First-principles data

SrThO3 (space group Pnma)
functional: DD-r²SCANH with spin-orbit coupling
DD-r2SCANH minimum direct gap minus fundamental gap: 0.00 eV

Ba2MgAs2O6 (space group R-3m)
functional: DD-r²SCANH with spin-orbit coupling
DD-r2SCANH minimum direct gap minus fundamental gap: 0.74 eV

LiGeI3 (space group P3m1)
functional: DD-r²SCANH with spin-orbit coupling
DD-r2SCANH minimum direct gap minus fundamental gap: 0.00 eV

Cd3ZnSe4 (space group I-42m)
functional: DD-r²SCANH with spin-orbit coupling
DD-r2SCANH minimum direct gap minus fundamental gap: 0.00 eV

MgP2O6 (space group I-42m)
functional: DD-r²SCANH
DD-r2SCANH minimum direct gap minus fundamental gap: 0.08 eV

Ba3CdNb2O9 (space group P-3m1)
functional: DD-r²SCANH with spin-orbit coupling
DD-r2SCANH minimum direct gap minus fundamental gap: 0.13 eV

RbSrBr3 (space group Pnma)
functional: DD-r²SCANH with spin-orbit coupling
DD-r2SCANH minimum direct gap minus fundamental gap: 0.00 eV

LuBiO3 (space group R3c)
functional: DD-r²SCANH with spin-orbit coupling
DD-r2SCANH minimum direct gap minus fundamental gap: 0.14 eV

Cs2CdBr2Cl2 (space group I4/mmm)
functional: DD-r²SCANH with spin-orbit coupling
DD-r2SCANH minimum direct gap minus fundamental gap: 0.17 eV

K2AgBi (space group Cmcm)
functional: DD-r²SCANH with spin-orbit coupling
DD-r2SCANH minimum direct gap minus fundamental gap: 0.17 eV

CsAlSeI2 (space group Immm)
functional: DD-r²SCANH with spin-orbit coupling
DD-r2SCANH minimum direct gap minus fundamental gap: 0.00 eV

elpasolite Cs2KAlF6
functional: DD-r²SCANH with spin-orbit coupling
DD-r2SCANH minimum direct gap minus fundamental gap: 0.05 eV